octafluorocyclobutane adsorbed on hydroxylated wurtzite ZnO(10-10), with 3.0 terminal OH, 3.0 bridging OH and 3.0 H2O per nm², coverage 0.75 per nm², intact; r2SCAN+rVV10; shortest nonbonded F···Zn distance between adsorbate F and surface Zn: 3.11 angstrom